Computed values

formula  space group  system  method  E_vac − E_CBM [eV]
InAlAsSb  P3m1  (11-20) surface, 8.6 Å film  HSE  3.65
CaIr2O6  P-31m  (11-20) surface, 10.5 Å film  r²SCAN  5.59
ScInAlN3 (scandium indium aluminum nitride)  C2/c, no. 15  (010) surface, 9.3 Å slab  r²SCAN  4.85
(11-20) ordered ZnS0.25Se0.75 surface  P3m1, no. 156  7.9 Å slab  PBEsol+D3(BJ)  3.59